Simulation summary

Task: estimate the r2SCAN+rVV10 result for monoclinic Hg₃UTe₂Cl₆ in P2₁/c.
Answer: Hg 5d orbital occupancy per atom 9.9, occupied Hg 5d band center relative to the valence band maximum -6.88 eV, U 6d orbital occupancy per atom 2.1, U 5f orbital occupancy per atom 2.8, occupied U 5f band center relative to the valence band maximum -0.88 eV and Te 5s orbital occupancy per atom 1.9

Task: estimate the r2SCAN shifted to the HSE06 gap result for orthorhombic BaO₂ in Cmce.
Answer: refractive index along the a axis at 589 nm 1.79, b-axis refractive index at 589 nm 1.92 and refractive index nc at 589 nm 1.79
When BaO2 (I4/mmm) is measured, the refractive index is 1.85 (at 589 nm, greatest principal value) and the refractive index is 1.775 (at 589 nm, middle principal value).

Q: What does r2SCAN meta-GGA give for LaAl2Ge2 in P-3m1?
A: The average Bader charge of La is 1.45 e, the average Bader charge of Al is 1.66 e and the average Bader charge of Ge is -2.39 e.

Q: What does r2SCAN meta-GGA give for BaYCuS3 in Cmcm?
A: The nearest-neighbour Cu–S distance is 2.33 Å, the nearest-neighbour Y–S distance is 2.71 Å and the nearest-neighbour Ba–S distance is 3.14 Å.